DFT-PBEsol run on TaNbN₂ (Imm2), 1 + 1 superlattice finished: directionally averaged hole effective mass (harmonic mean) = 0.169 m_0
DFT-HSE06 run on Sb₂Se₂Te, 2D sheet, two layers, parallel, Se over Se (remark: doubtful) finished: E_vac − E_VBM = 4.7 eV
AM05 run on BaLaAl₂Si₂ (P6mm), 1 + 1 superlattice finished: electronic DOS in a window of about ±0.4 eV centered on the Fermi energy = 0.550 states/eV per atom
DFT-PBEsol run on CrNF (Cmmm) finished: magnetic moment = 0.7 Bohr magnetons per atom